Simulation summary

[r²SCAN] MgIn5Ga in P4/mmm, no. 123: energy above hull = 67 meV/atom
[r²SCAN] Ti3Mn8Al in P3m1, no. 156: energy above hull = 35 meV/atom
[r²SCAN] Ce2H4Se in R-3m, no. 166: energy above hull = 0.0 meV/atom, cohesive energy = 3.93 eV/atom, density = 5.87 g/cm³
[r²SCAN] Ti2MnGa in P4/mmm, no. 123: energy above hull = 18 meV/atom
[r²SCAN] ordered In0.6Ga0.4 in P4/mbm, no. 127: energy above hull = 78 meV/atom
[r²SCAN+rVV10] Ba6TeS4 in Cmcm, no. 63: energy above hull = 38 meV/atom, cohesive energy = 4.69 eV/atom, states at Fermi level = 0.33 per eV per atom, unenhanced Sommerfeld coefficient = 8.6 mJ/(mol K²), formation energy with spin-orbit coupling = -2.126 eV/atom
[r²SCAN] Ca5Al2N4 in Cmce: energy above hull = 38 meV/atom, cohesive energy = 4.40 eV/atom, states at Fermi level = 0.10 per eV per atom, unenhanced Sommerfeld coefficient = 2.5 mJ/(mol K²), density = 2.65 g/cm³
[r²SCAN] ordered In0.75Al0.25 in P4/mmm, no. 123: energy above hull = 122 meV/atom
[r²SCAN+U] K2CoP4O12 in Cc: energy above hull = 5 meV/atom
[r²SCAN] Ti2Mn3Ru in P6_3/mmc, no. 194: energy above hull = 118 meV/atom
[r²SCAN] PdIn4 in P4/mmm, no. 123: energy above hull = 51 meV/atom
[r²SCAN+rVV10] K2CeThTe4 in P2/m, no. 10: energy above hull = 25 meV/atom
[r²SCAN] In12Ga2Sn5 in C2/m, no. 12: energy above hull = 91 meV/atom
[r²SCAN+rVV10] BaMgBiSb in I4/mmm: energy above hull = 0.0 meV/atom
[r²SCAN] In5Bi in R32, no. 155: energy above hull = 82 meV/atom
[r²SCAN] ZrNb3Mn8 in Cm, no. 8: energy above hull = 28 meV/atom